Computed values

Crystal & Space group & System & Method & Result & lab value \\
\hline
defect chalcopyrite ZnGa$_{2}$S$_{4}$ & - & - & hybrid DFT (HSE06) & computed min. direct gap 3.49 eV; crystallographic density D$_{x}$ 3.71 g cm⁻³; energy above the lowest-energy combination of other phases -29 meV per atom & density = 3.8 g/cm³ (defect chalcopyrite, structure assignment uncertain) \\
Ni$_{3}$Zn$_{5}$ & Cmmm & - & DFT (r2SCAN) & V/N 12.1 Å^3/atom & - \\
Rb$_{2}$Se$_{2}$O$_{5}$ & C222$_{1}$ & - & the Bethe-Salpeter equation (on r2SCAN's bands) & lowest singlet exciton binding energy from the Bethe–Salpeter equation 1.097 eV; energy offset ΔE of the lowest optically bright exciton from the lowest singlet state 0.000 meV; splitting between the lowest singlet and the first non-dark singlet 0.000 meV; total oscillator strength density of the lowest-lying bright exciton 1.26 per nm³; first bright exciton's oscillator strength in its most strongly absorbed polarisation 3.8 per nm³; exciton singlet–triplet splitting 610.3 meV & - \\
Bi$_{3}$PS$_{2}$ & C2/c & - & r2SCAN+rVV10 & shear modulus 13 GPa; Young's modulus E 37 GPa & - \\
ordered Hg$_{0.2}$Zn$_{0.8}$Se & R3m & - & AMSET without the carriers' screening of phonons (r2SCAN's bands fitted to HSE06's, with spin-orbit coupling) & polar optical phonon (POP) fraction of intrinsic hole scattering at 600 K 93 %; best-to-worst-axis S²σ ratio at 600 K from AMSET, at the hole concentration that maximises the best-axis S²σ 46.4; (S²σ)_max for hole doping along the highest-PF axis (AMSET, T = 600 K) 3.9 μW/(cm K²); AMSET electrical conductivity at 600 K for a hole concentration of 10¹⁹ cm⁻³ 15 S/cm; μ$_{h}$ (p = 10¹⁹ cm⁻³, 600 K, AMSET) 9 cm2/V·s & - \\
Mn$_{3}$Co$_{4}$Ga & I4/mmm & j: 0.57, double counting: fixed, bands: r2scan, kelvin: 600 & r2SCAN+DMFT at 600 K with J = 0.57 eV and a fixed double counting, paramagnetic, with an assumed rate for phonons & electrical resistivity ρ of the paramagnetic phase at 600 K from DMFT 119 μΩ-cm; paramagnetic DMFT Seebeck coefficient at 600 K -9 μV K⁻¹ & - \\
Sb$_{8}$Se$_{3}$ & R-3m & - & r2SCAN+D4 & width of the photon-energy range with indefinite permittivity 0.00 eV; chroma 3; L* colour parameter 84; a* (CIE 1976 L*a*b*) -2; CIELAB yellow-blue coordinate b* -1; fraction of incident solar radiation absorbed by a flat surface 42 % & - \\
Ti$_{3}$Se$_{2}$S$_{4}$ & P3m1 & - & r2SCAN+rVV10 & ħω_p,a 1.53 eV; plasma energy along the b direction 1.53 eV; ω$_{p}$,c 0.36 eV; maximum plasma frequency over all directions 1.53 eV & - \\
G-phase Mg$_{6}$Ni$_{16}$Ge$_{7}$ & - & - & DFT (r2SCAN) & ΔH$_{f}$ -0.36 eV per atom & - \\
Sc$_{2}$O & I4$_{1}$/amd & compare: mixture & DFT (LDA) & V$_{LDA}$ 14.61 Å^3/atom; formation energy in the local density approximation -2.296 eV per atom & - \\
K$_{3}$AsSe$_{3}$ & P2$_{1}$3 & - & r2SCAN+rVV10 & computed E$_{gap}$ 2.41 eV & - \\
Pt$_{8}$In$_{2}$As & P4/mmm & - & DFT (r2SCAN) & ΔH$_{f}$ -0.42 eV per atom & - \\
Nd$_{2}$InGa$_{2}$ & P4/mbm & - & r2SCAN+rVV10 & ratio of the second-largest to the largest principal plasma energy 1; fraction of incident solar radiation absorbed by a flat surface 45 %; light transmittance τ$_{v}$ of a layer of thickness 10 nm under daylight illumination 20 %; negative of the ratio of the real to the imaginary part of the permittivity at 633 nm 0.00; R(633 nm) 51 %; polarization-dependent reflectance difference (633 nm) 15 points & - \\
Bi$_{3}$FeO$_{7}$ & Imma & - & DFT (r2SCAN) & crystallographic density D$_{x}$ 8.72 g cm⁻³; cohesion energy 4.04 eV per atom; D(E$_{F}$) 0.012 per eV per atom & - \\
Ba$_{2}$RhCu & P6$_{3}$/mmc & - & rev-vdW-DF2 & total magnetic moment per atom 0.00 μB per atom & - \\
Hf$_{2}$NbTc$_{3}$ & P4/mmm & - & vdW-DF3-opt2 & crystallographic density D$_{x}$ 12.37 g cm⁻³; energy above the lowest-energy combination of other phases 1 meV per atom; D(E$_{F}$) 0.85 per eV per atom & - \\
CuGaTeS & Cc & - & r2SCANh & V/N 22.6 Å^3/atom & - \\
Al$_{2}$GeO$_{5}$ & Cmcm & - & hybrid DFT (HSE06) & phonon thermal conductivity along a at 300 K from the BTE with HSE06 force constants 10.06 W/(m·K); κ$_{lat}$ along the b axis at 300 K from the phonon Boltzmann equation in HSE06 10.23 W/(m·K); HSE06 κ$_{ph}$(300 K) along the crystallographic c axis from the Peierls–Boltzmann equation 9.73 W/(m·K); mean free path above which phonons carry half of the heat at 300 K (Boltzmann transport, HSE06) 62.2 nm; directionally averaged lattice thermal conductivity κ$_{L}$ of the isotopically pure crystal at 300 K from the HSE06 phonon BTE 10.06 W/(m·K); fractional four-phonon scattering rate Γ$_{4}$/Γ$_{tot}$ of heat-carrying phonons at 300 K from the HSE06 Boltzmann transport equation (BTE) 8.9 % & - \\
Ba3Zr2O7 & I4/mmm & - & r2SCANh & computed E$_{gap}$ 4.57 eV & - \\
CuCdAlS$_{3}$ & Cm & - & TASK & computed E$_{gap}$ 1.93 eV & - \\
wolframite-type MgMoO$_{4}$ & P2/c & - & DFT (r2SCAN) & ΔH$_{f}$ -2.50 eV per atom & MgMoO4 (C2/m): formation enthalpy = -2.384 eV/atom (298 K) \\
MgZr$_{3}$ & Cmcm & - & DFT (r2SCAN) & V/N 23.0 Å^3/atom & - \\
CdZnTe2 & I-42d & - & r2SCANh, of the electrons alone, at long wavelengths & optical birefringence 0.018; index of refraction (n) 2.693 & - \\
Ho5CuS4 & I4/m & (310) surface & DFT (r2SCAN) & surface energy 0.84 J/m2 & - \\
Mn$_{3}$Ta$_{2}$O$_{8}$ & I4$_{1}$/a & - & HSE06, on the structure from r2SCAN+U & high-frequency dielectric constant 4.44 & - \\
Au2SnTe2S & Cmc21 & - & r2SCAN+rVV10 & ΔH$_{f}$ -0.05 eV per atom & - \\
Sc6WO12 & R-3 & - & Boltzmann equation in r2SCAN & r2SCAN BTE coherent share of κ$_{lat}$ at 300 K 14.00 %; lattice thermal conductivity anisotropy ratio κ$_{max}$/κ$_{min}$ at 300 K (BTE, r2SCAN) 1.31; lowest directional κ$_{L}$ at 300 K (r2SCAN, phonon BTE) 5.41 W/(m·K); mean phonon Γ/ω at 300 K (r2SCAN BTE) 2.60 %; mean phonon thermal conductivity at 300 K calculated with the r2SCAN functional 5.97 W/(m·K) & - \\
Ag$_{6}$ZnIn$_{2}$ & P4$_{2}$/mnm & - & r2SCAN, with independent particles & film extinction coefficient at 248 nm 1.67; film RI at 248 nm 0.95 & - \\
beta-VTeO$_{4}$ & - & - & DFT (r2SCAN) & wavenumber of the softest optical phonon 56 cm-1 & - \\
BaNi$_{2}$F$_{6}$ & Pnma & - & DFT (r2SCAN) & crystallographic density D$_{x}$ 4.91 g cm⁻³; energy above the lowest-energy combination of other phases 33 meV per atom; cohesion energy 4.74 eV per atom & - \\
Ba$_{3}$Lu$_{2}$O$_{6}$ & P4$_{2}$/ncm & - & DFT (r2SCAN) & ΔH$_{f}$ -3.27 eV per atom & - \\
CuZn$_{2}$AlS$_{4}$ & I-42m & - & hybrid DFT (HSE06) & computed min. direct gap 3.14 eV & - \\